First-principles data

1. Zr₂B₂N (P-6m2): DFT (r2SCAN) energy of formation -1.25 eV per atom
2. Ca7O6S (R-3): DFT (r2SCAN) energy of formation -3.02 eV per atom
3. PdSr₂Ba₆ (Fm-3m): r2SCAN+rVV10 energy of formation -0.14 eV per atom
4. BeMnB₃ (P2/m): DFT (PBEsol) energy of formation -0.21 eV per atom
5. InGeAsS (P6₃mc): r2SCAN+rVV10 energy of formation -0.35 eV per atom
6. BaSrMgP2 (Cmc21): r2SCAN+rVV10 energy of formation -1.20 eV per atom
7. Y2Si3O3N4 (P-421m): DFT (r2SCAN) energy of formation -2.34 eV per atom
8. Mo₄MgSrO₁₄ (P-1): DFT (r2SCAN) energy of formation -2.36 eV per atom
9. CrVO4-type InPO4 (Cmcm): DFT (r2SCAN) energy of formation -2.25 eV per atom
10. NiP (Pbca): DFT (r2SCAN) energy of formation -0.47 eV per atom
11. InSc₂TlTe₃Se (R3m): DFT (r2SCAN) energy of formation -1.12 eV per atom
12. CuS₂ (Pnnm): vdW-DF3-opt2 energy of formation -0.20 eV per atom
13. Ti₄PtN₃ (P6₃/mmc): DFT (r2SCAN) energy of formation -1.68 eV per atom
14. In7Se2S7 (P-3m1): r2SCAN+rVV10 energy of formation -0.70 eV per atom
15. Al₂O₃ (Cm): DFT (r2SCAN) energy of formation -3.27 eV per atom [experiment: Al2O3 (corundum, R-3c): formation enthalpy -1674.8 kJ/mol (298 K)]
16. PHF₄ (Cmcm): r2SCAN+rVV10 energy of formation -2.27 eV per atom
17. W₂CrFe₂N₅ (R3m): DFT (r2SCAN) energy of formation -0.48 eV per atom
18. Re₃Mo₃InSe₈ (R3): r2SCAN+rVV10 energy of formation -0.52 eV per atom
19. Li2WN2 (P63/mmc): DFT (r2SCAN) energy of formation -0.80 eV per atom
20. Pb₂Tm₂Ca₄CO (P4/mmm): revTPSS energy of formation -1.08 eV per atom
21. NaBaCaGaS4 (I-4): DFT (r2SCAN) energy of formation -1.71 eV per atom
22. SiO₂ (Ia-3d): DFT (PBEsol) energy of formation -2.84 eV per atom [experiment: SiO2 (phase not stated): formation enthalpy -3.147 eV/atom (298 K)]
23. BaLu2O4 (Cmcm): DFT (r2SCAN) energy of formation -3.53 eV per atom
24. Mo₂Si (P6₂22): DFT (PBEsol) energy of formation -0.37 eV per atom